formula & symmetry & system & method & result \\
\hline
CaAuAl & Pnma & - & a learned potential, at 300 K with vibrations, on a structure that the potential relaxed and DFT didn't & V(300 K) from an ML potential including phonons 21.26 A^3/atom \\
SnMoO$_3$F$_2$ & P1 & gap: G0W0, wavelength: 589, thickness: 500 & r2SCAN & calculated Kane energy E$_P$ of the lowest direct interband transition 0.32 eV \\
NaYCo$_2$O$_4$ & P4/mmm & - & r2SCAN & crystallographic density D$_x$ 5.41 g/cm^3; energy relative to the most stable decomposition products 193 meV/atom; cohesive energy per atom 5.21 eV/atom \\
YTi$_2$Ga$_4$ & I4/mmm & - & r2SCAN+rVV10 & largest local moment 0.74 μ_B; magnetization 0.00 T; abs(P(E$_F$)) 0.0 %; energy change from FM to the most stable non-FM ordering -13 meV per magnetic atom \\